Within G₀W₀@r2SCAN, before the exciton, K4CdZnS4 in I222, #23 is found to have a calculated G₀W₀ quasiparticle gap (excitonic effects neglected) of 4.27 eV.
HfCo3 in Fm-3m, #225 was studied in r2SCAN, where its theoretical density equals 11.01 g cm⁻³, its decomposition energy (negative if stable) equals 162 meV atom⁻¹, its atomization energy per atom equals 5.21 eV/atom and its N(EF) equals 1.09 per eV per atom.
Within r2SCAN+rVV10, NaY2InS4 in P2/m, #10 is found to have a volume of 24.2 A^3/atom.
Within r2SCAN, GdZr4C4N in P4/nmm, #129 is found to have a B0 of 208 GPa.
Within r2SCAN, ScRuBe4 in P-6m2, #187 (no spin) is found to have a theoretical density of 4.24 g cm⁻³, an atomization energy per atom of 4.48 eV/atom and a N(EF) of 0.56 per eV per atom.
NaNiTiF7 in Imma, #74 was studied in r2SCAN, where its highest magnetic moment on any atom equals 1.70 μB, its saturation magnetization equals 0.00 T and its E(lowest non-FM order) − E(FM) equals -12 meV per magnetic atom.
CdGa4As4S in R3m was studied in r2SCAN, where its volume equals 23.2 A^3/atom.
RbTl4F5 in I4/m, #87 was studied in PBE0, where its magnetic moment equals 0.00 μB/atom.
Cs2CeI6 in Fm-3m, #225 was studied in r2SCAN, where its volume equals 48.5 A^3/atom.
NaLuO2 in I41/amd, #141 (gap: HSE06, wavelength: 589, thickness: 500) was studied in PBE with spin-orbit coupling, by independent particles and with the shift to HSE06's gap, where absorption reaches 1 per μm, where its optical absorption edge (taken at α = 1 μm⁻¹, SOC included) equals 5.74 eV.
Within r2SCAN, MnAs8Te in P21/m, #11 is found to have a calculated minimum direct band gap of 0.38 eV.
KFeCr2Se4 in R-3m was studied in r2SCAN, where its enthalpy of formation equals -0.79 eV/atom.
Within r2SCAN, HoMgCu2Al2 in C2221 is found to have a volume of 16.8 A^3/atom.
Within PBE, CeMn2Co3P3 in Cmcm is found to have a volume of 13.1 A^3/atom.
Within r2SCAN, ZrReNi2B2 in Cmmm, #65 is found to have a B0 of 250 GPa.
Mn4Pt5Ga in Amm2, #38 was studied in PBE, where its enthalpy of formation equals -0.37 eV/atom.